{"formula": "(100) AgCdAlTe3 surface", "sg": "Cm", "xc": "r²SCAN", "remark": "may be polar", "surface formation energy [J/m^2]": 0.33}
{"formula": "(101) TiVW2 surface", "sg": "Immm", "xc": "r²SCAN", "surface formation energy [J/m^2]": 3.08}
{"formula": "(100) Ho4GaS3 surface", "sg": "Pm-3m", "xc": "PBEsol", "surface formation energy [J/m^2]": 0.83}
{"formula": "(001) ordered BaHf0.75Ti0.25O3 surface", "sg": "P4/mmm", "xc": "r²SCAN", "surface formation energy [J/m^2]": 1.13}
{"formula": "(12-1) ZrVO4 surface", "sg": "C2/c", "xc": "r²SCAN", "surface formation energy [J/m^2]": 1.14}
{"formula": "(010) SbTeSe3 surface", "sg": "P21/m", "xc": "r²SCAN+rVV10", "remark": "perhaps lowered by a distortion", "surface formation energy [J/m^2]": 0.16}
{"formula": "(30-2) CdAl4As4S surface", "sg": "Cm", "xc": "r²SCAN", "surface formation energy [J/m^2]": 0.76}
{"formula": "(10-10) TiMnSn4 surface", "sg": "P6222", "xc": "r²SCAN", "surface formation energy [J/m^2]": 0.82}
{"formula": "Ag2MgSiTeS3", "sg": "Cm", "case": "(110) surface", "xc": "r²SCAN", "surface formation energy [J/m^2]": 0.39}
{"formula": "(130) Sc2Pt4Al3 surface", "sg": "Cmce", "xc": "r²SCAN", "surface formation energy [J/m^2]": 1.70}
{"formula": "(001) YCo2B2C surface", "sg": "I4/mmm", "case": "spin polarization neglected", "xc": "PBEsol", "surface formation energy [J/m^2]": 2.23}
{"formula": "(310) Ti3MoN4 surface", "sg": "Pm-3m", "xc": "r²SCAN", "surface formation energy [J/m^2]": 1.70}